First-principles data

(100) Ag5Cu4 surface (space group Fmm2), 7.8 Å thick | r²SCAN | calculated energy gap: 0.00 eV
Ti6N2O (space group P-31m) | PBEsol | lowest q = 0 optical phonon frequency ν_opt (minus sign if imaginary): 188.4 cm^-1
Ag2Ga2SSe3 (space group P1) | PET-OMat-S (machine-learned potential) | volume per atom: 24.8 A^3/atom
AlSCl, neutral S vacancy in a sheet, 36-atom cell | HSEsol (remark: doubtful) | EA: 4.96 eV
YSc3Cu4 (space group P4/mmm), point defect Zr_Sc (site 3 of 3), 1 out of 12 | optPBE-vdW (remark: doubtful: it includes the strain energy of another functional's geometry) | ΔE_sub: 0.37 eV
(001) Ti3W surface (space group Cmcm), 8.8 Å thick | vdW-DF-cx | work function Φ: 4.39 eV
FeSn2 (space group I4/mcm), Nb substituting for Fe, 1 in 8 | r²SCAN (remark: not the ground state) | D(E) averaged from about 0.4 eV below to about 0.4 eV above E_F: 0.535 states/eV per atom | spin polarization ratio near the Fermi energy: -22.02 % | net magnetic moment of the simulation cell (spin only): 14.9 Bohr magnetons | maximum site-projected spin moment: 2.612 Bohr magnetons
(101) CuGa2Te4 surface (space group I-42m), 10.3 Å thick | HISS | calculated energy gap: 0.00 eV
(001) HfTa5W6 surface (space group Immm), 13.7 Å thick | GAM | work function Φ: 4.72 eV
LuInI6 (space group C2), freestanding sheet, 2-layer | mBEEF | IP: 7.02 eV
NiZn2O4 (space group Imma), neutral Zn vacancy (6-fold site), 28-atom cell, from the pure elements | PBEsol | energy of formation: 4.92 eV
Ta2WMo2S10, sheet | r²SCAN+D3(BJ) | work function Φ: 5.96 eV